CsBe2(BO3)F2 (space group R32) by r2SCAN shifted to the HSE06 gap => direct optical absorption onset E_onset at 1 μm⁻¹ 8.55 eV, calculated absorption threshold measured from the band-gap energy 0.73 eV, direct optical absorption onset E_onset at 10 μm⁻¹ 9.19 eV, α at 589 nm (direct transitions only) 0.00 per μm, ideal solar cell efficiency for a 0.5 μm thick absorber with direct absorption only 0.0 %
LiScBr4 (space group P2/m) by r2SCAN+rVV10 shifted to the HSE06 gap => direct optical absorption onset E_onset at 1 μm⁻¹ 3.67 eV, calculated absorption threshold measured from the band-gap energy 0.07 eV, direct optical absorption onset E_onset at 10 μm⁻¹ 4.54 eV, α at 589 nm (direct transitions only) 0.00 per μm, ideal solar cell efficiency for a 0.5 μm thick absorber with direct absorption only 0.6 %
F4Fr2O2Ru (space group C2/m, no. 12) by r2SCAN shifted to the HSE06 gap => direct optical absorption onset E_onset at 1 μm⁻¹ 3.20 eV, calculated absorption threshold measured from the band-gap energy 0.14 eV, direct optical absorption onset E_onset at 10 μm⁻¹ 5.01 eV, α at 589 nm (direct transitions only) 0.00 per μm, ideal solar cell efficiency for a 0.5 μm thick absorber with direct absorption only 1.3 %
Ruddlesden-Popper Ca4O10Ti3 by r2SCAN shifted to the HSE06 gap => direct optical absorption onset E_onset at 1 μm⁻¹ 4.14 eV, calculated absorption threshold measured from the band-gap energy 0.11 eV, direct optical absorption onset E_onset at 10 μm⁻¹ 4.45 eV, α at 589 nm (direct transitions only) 0.00 per μm, ideal solar cell efficiency for a 0.5 μm thick absorber with direct absorption only 0.0 %
BiCs3Nd2Se6 (space group C2/m, no. 12) by r2SCAN+rVV10 shifted to the HSE06 gap (remark: 4f levels left out) => direct optical absorption onset E_onset at 1 μm⁻¹ 3.24 eV, calculated absorption threshold measured from the band-gap energy 0.31 eV, direct optical absorption onset E_onset at 10 μm⁻¹ 3.42 eV, α at 589 nm (direct transitions only) 0.00 per μm, ideal solar cell efficiency for a 0.5 μm thick absorber with direct absorption only 2.3 %
CsIO8Se2 (space group C2/m, no. 12) by r2SCAN shifted to the HSE06 gap => direct optical absorption onset E_onset at 1 μm⁻¹ 3.75 eV, calculated absorption threshold measured from the band-gap energy 0.20 eV, direct optical absorption onset E_onset at 10 μm⁻¹ 4.78 eV, α at 589 nm (direct transitions only) 0.00 per μm, ideal solar cell efficiency for a 0.5 μm thick absorber with direct absorption only 0.3 %
Nd3O3(PO4) (space group C2/m) by r2SCAN shifted to the HSE06 gap (remark: 4f levels left out) => direct optical absorption onset E_onset at 1 μm⁻¹ 5.80 eV, calculated absorption threshold measured from the band-gap energy 0.19 eV, direct optical absorption onset E_onset at 10 μm⁻¹ 6.93 eV, α at 589 nm (direct transitions only) 0.00 per μm, ideal solar cell efficiency for a 0.5 μm thick absorber with direct absorption only 0.0 %
Al2O8PbTi2 (space group P-3, no. 147) by r2SCAN shifted to the HSE06 gap => direct optical absorption onset E_onset at 1 μm⁻¹ 5.71 eV, calculated absorption threshold measured from the band-gap energy 0.06 eV, direct optical absorption onset E_onset at 10 μm⁻¹ 5.71 eV, α at 589 nm (direct transitions only) 0.00 per μm, ideal solar cell efficiency for a 0.5 μm thick absorber with direct absorption only 0.0 %
ILi3Te (space group P21/m, no. 11) by r2SCAN+rVV10 shifted to the HSE06 gap => direct optical absorption onset E_onset at 1 μm⁻¹ 4.16 eV, calculated absorption threshold measured from the band-gap energy 0.53 eV, direct optical absorption onset E_onset at 10 μm⁻¹ 4.69 eV, α at 589 nm (direct transitions only) 0.00 per μm, ideal solar cell efficiency for a 0.5 μm thick absorber with direct absorption only 0.0 %
LaO6OsTi (space group P312, no. 149) by r2SCAN shifted to the HSE06 gap => direct optical absorption onset E_onset at 1 μm⁻¹ 2.85 eV, calculated absorption threshold measured from the band-gap energy 0.08 eV, direct optical absorption onset E_onset at 10 μm⁻¹ 3.20 eV, α at 589 nm (direct transitions only) 0.00 per μm, ideal solar cell efficiency for a 0.5 μm thick absorber with direct absorption only 5.4 %
Ba3(AsO4)2 (space group R-3m) by r2SCAN shifted to the HSE06 gap => direct optical absorption onset E_onset at 1 μm⁻¹ 6.61 eV, calculated absorption threshold measured from the band-gap energy 0.33 eV, direct optical absorption onset E_onset at 10 μm⁻¹ 7.23 eV, α at 589 nm (direct transitions only) 0.00 per μm, ideal solar cell efficiency for a 0.5 μm thick absorber with direct absorption only 0.0 %
EuO6SbTi (space group P312, no. 149) by r2SCAN shifted to the HSE06 gap => direct optical absorption onset E_onset at 1 μm⁻¹ 3.21 eV, calculated absorption threshold measured from the band-gap energy 0.03 eV, direct optical absorption onset E_onset at 10 μm⁻¹ 3.29 eV, α at 589 nm (direct transitions only) 0.00 per μm, ideal solar cell efficiency for a 0.5 μm thick absorber with direct absorption only 2.7 %
O8Si2Sr3V (space group P-3m1, no. 164) by r2SCAN+U shifted to the HSE06 gap => direct optical absorption onset E_onset at 1 μm⁻¹ 4.59 eV, calculated absorption threshold measured from the band-gap energy 1.06 eV, direct optical absorption onset E_onset at 10 μm⁻¹ 7.32 eV, α at 589 nm (direct transitions only) 0.00 per μm, ideal solar cell efficiency for a 0.5 μm thick absorber with direct absorption only 0.0 %
K3LaNd2O6 (space group C2/m) by r2SCAN shifted to the HSE06 gap (remark: 4f levels left out) => direct optical absorption onset E_onset at 1 μm⁻¹ 5.20 eV, calculated absorption threshold measured from the band-gap energy 0.05 eV, direct optical absorption onset E_onset at 10 μm⁻¹ 5.51 eV, α at 589 nm (direct transitions only) 0.00 per μm, ideal solar cell efficiency for a 0.5 μm thick absorber with direct absorption only 0.0 %
C22H22N4NiO4 (space group P-1, no. 2) by r2SCAN+rVV10 shifted to the HSE06 gap => direct optical absorption onset E_onset at 1 μm⁻¹ 3.00 eV, calculated absorption threshold measured from the band-gap energy 0.04 eV, direct optical absorption onset E_onset at 10 μm⁻¹ 4.71 eV, α at 589 nm (direct transitions only) 0.00 per μm, ideal solar cell efficiency for a 0.5 μm thick absorber with direct absorption only 3.2 %
Br2Ca2O2 (space group C2/m, no. 12) by r2SCAN+rVV10 shifted to the HSE06 gap => direct optical absorption onset E_onset at 1 μm⁻¹ 4.85 eV, calculated absorption threshold measured from the band-gap energy 0.31 eV, direct optical absorption onset E_onset at 10 μm⁻¹ 7.27 eV, α at 589 nm (direct transitions only) 0.00 per μm, ideal solar cell efficiency for a 0.5 μm thick absorber with direct absorption only 0.0 %